First-principles data

r2SCAN-D4//ωB97X-D3(BJ) gives the gas-phase dissociative ionization e⁻ + IrCl3(NH2) → IrCl2(NH2) + Cl⁺ + 2 e⁻ (remark: not checked against measurements) a thermochemical reaction threshold ΔE(0 K) of 15.75 eV.

HSE06 on r2SCAN geometries gives a Ga atom (bonded to 5 O; 2.97 Å from the defect) at an O vacancy holding one H (charge -1; as H on metal; the missing O was bonded to 3 In and 1 Ga; nearest metals Ga at 1.9 Å, In at 2.6 Å, In at 2.7 Å, In at 3.1 Å and Ga at 3.2 Å) in reduced-density amorphous InGaZnO4 (ρ = 5.53 g cm⁻³) (remark: such values missed their lab check; a learned potential made the glass; metals trap two of the electrons, and in HSE06 such forms are almost never as stable as charge +1; includes a lasting rearrangement of the glass) a nuclear quadrupole coupling constant C_Q of ⁷¹Ga of 24.9 MHz.

DFT (r2SCAN) gives an O atom (bonded to 3 In; 3.15 Å from the defect) at interstitial H (charge +1; as a hydroxyl; nearest metals In at 2.6 Å, Zn at 2.6 Å, In at 2.6 Å, In at 2.6 Å and In at 2.7 Å) in In-Ga-Zn oxide (amorphous, 5:1:3 metal atomic ratio) (remark: not checked against measurements; a learned potential made the glass; without the cell's charged background, about 0.2 eV higher per unit of positive charge; with the core hole its sign may differ) an O 1s XPS binding energy shift (initial-state approximation) referenced to the mean of all O sites in the defect-free film of -0.32 eV and an initial-state ΔBE(O 1s) vs. the same atom without the defect of 0.09 eV.

DFT (r2SCAN) gives the F_O defect in a-In-Ga-O (In/Ga = 1/5) (O site, d(Ga–O) = 1.87, 1.94 Å and d(In–O) = 2.16 Å in the defect-free cell) (remark: a learned potential made the glass; not checked against measurements; one site in one model) a transition level ε(1+/1-) measured down from the CBM of -0.09 eV.